H2 adsorbed on OH-terminated amorphous Ta$_2$O$_5$ (4.7 OH per nm²) carrying O-Ru(C$_5$H$_5$)(CO)$_2$* formed via O-H* + RuCpEt(CO)2 → O-Ru(C$_5$H$_5$)(CO)$_2$* + C$_2$H$_6$ (1.27 nm² cell) was studied in r2SCAN+rVV10 (remark: one patch of a glass that a learned potential made; the slab has a lower form), where its nearest-neighbor distance from the molecule's H to surface O equals 2.66 Å and its sum of the Bader net atomic charges over the adsorbed molecule equals 0.00 e.